DFT results

At the PBEsol level, rutile-phase TiO$_{2}$ doped substitutionally with 1 Nd in place of Ti and interstitially with 1 H per 16 formula units (lowest-energy arrangement identified, zero stress, space group P1, ideal rutile cell setting with a ≤ b) (remark: the same calculation in r2SCAN+rVV10 missed its lab check; the rutile cell is partly reconstructed; the rutile cell can't hold a distortion that may lower it; the cell is polar, so this may be a frozen ferroelectric's response; undoped rutile TiO2 comes out much too soft) shows a soft-mode frequency along the a axis of 108 cm^-1, a b-axis soft-mode frequency of 46 cm^-1, a soft-mode frequency along the c axis of 46 cm^-1, a soft-mode dielectric strength normalised to the sum over all polar phonons (E ∥ a) of 0.11, a fraction of the b-axis ionic permittivity due to the soft mode of 0.20 and a ratio of the soft-mode dielectric strength to the ionic permittivity along c of 0.15.
According to HSE06 ΔSCF, a Zr atom (bonded to 6 O at 2.01 to 2.18 Å; 2.7 Å from the defect's centre; 3.0 Å into the amorphous ZrO2 from the interface) at interstitial H (charge +1; 4.1 Å into the amorphous ZrO2 from the interface) in a stack of amorphous ZrO2 on amorphous Al2O3 (remark: atoms' shifts narrowly missed their lab check; one small model of the interface) has a Zr 3d core-level shift with respect to the mean binding energy in the interior of a-ZrO$_{2}$ without the defect of 0.12 eV.
At the LAK on r2SCAN geometries level, CdTe (F-43m) with Cl replacing 3.12% of the Te atoms (4.5×10²⁰ cm⁻³) (neutral dopant repeated periodically, cell clamped at the dopant-free r2SCAN+rVV10 lattice, SO coupling ignored) (remark: not checked against measurements) shows a Fermi velocity relative to that of the undoped band, corrected for supercell zone folding of 0.91, a band-unfolding weight on the Fermi surface of 71 %, a Cl contribution to the band at the Fermi level of 3.6 % and a host band weight on the substitution site before doping (at the Fermi surface) of 1.7 %.
At the r2SCAN+rVV10 level, the ligand transfer F* + Hacac → acac* + HF, which hands acac to a top Ca atom (originally bonded to 7 F) on CaF$_{2}$(111) surface (lateral cell area of 1.52 nm²) shows a d(O–Ca) of the new bond in the product of 2.57 angstrom.